DFT results

* Tutton salt Tl2Cu(SO4)2·6H2O: DFT (r2SCAN) bandgap pressure coefficient αP -73.8 meV/GPa, calculated slope of Eg versus the natural logarithm of volume 2.01 eV, calculated slope of the minimum direct gap vs. ln(V/V0) 1.96 eV, bulk modulus −V(∂P/∂V) 27.2 GPa
* IrY3Ge3 (#12): DFT (r2SCAN) maximum ρλ over the transport axes 46.1 ×10⁻¹⁶ Ω m²
* vanadium dioxide(M2) (#12): r2SCAN+U elastic stiffness constant C46 -0.5 GPa
* TaInMnO6 (#102): r2SCAN+U mean atomic volume 11 Å³/atom
* PuBeLaN3 (#2): DFT (r2SCAN) formation energy from the elements -1.4 eV/atom
* ScPtRa2O6 (#225): DFT (r2SCAN) imaginary part of the interband dielectric function at 3 eV 0.86, imaginary part of the interband dielectric function at 5 eV 5.9
* SrZrSe3 (strontium zirconium selenide) (#62): r2SCAN+rVV10 shifted to the HSE06 gap RI (long-wavelength limit) 2.90, high-frequency dielectric constant ε∞ 8.42, RI at 589 nm 3.47, optical birefringence (λ → ∞) 0.220, 589 nm birefringence 0.667, direct absorption onset at α = 1 μm⁻¹ 1.54 eV
* CaPd2P (Pnma): DFT (r2SCAN) palladium 4d occupation number per atom 9.4, DOS-weighted average of E − EF over occupied Pd 4d states -3.34 eV, phosphorus 3p occupation number per atom 4.0, DOS-weighted average of E − EF over occupied P 3p states -4.17 eV
* SrSbO2F (#11): r2SCAN shifted to the HSE06 gap refractive index at 589 nm in a direction 40° from the a axis 1.76, n (λ = 589 nm, E at 19° to c) 1.87, nb(589 nm) 1.89
* YFeAl (Imma): DFT (r2SCAN) highest spin moment in any atom-centred sphere 2.76 μ_B, E(best non-AM order) − E(best AM order) -102 meV per magnetic atom
* NiPt2Cu (R-3m): DFT (r2SCAN) real permittivity ε′ at 633 nm -13, imaginary relative permittivity (2nk) at 633 nm 19
* C17H9Cl2NO3Zn (#2): r2SCAN with spin–orbit coupling valence-band spin splitting 0.00 meV, spin-splitting coefficient αVB 0.00 eV Å, energy separation of the spin-split conduction bands 0.00 meV, SOC-induced spin-splitting parameter α (conduction band) 0.00 eV Å